Simulation summary

Q: What does HSE06 on r²SCAN geometries give for a Zn atom (bonded to 4 O; 2.04 Å from the defect) at an O vacancy holding one H (charge -1; as H on metal; the missing O was bonded to 2 Ga and 2 Zn; nearest metals Zn at 2.0 Å, Ga at 2.0 Å, Zn at 2.0 Å, Ga at 2.4 Å and Zn at 3.3 Å) in InGaZnO4 in the amorphous phase (remark: such values missed their lab check; a learned potential made the glass; metals trap two of the electrons, and in HSE06 such forms are almost never as stable as charge +1)?
A: The QCC C_Q for Zn-67 is 30.1 MHz.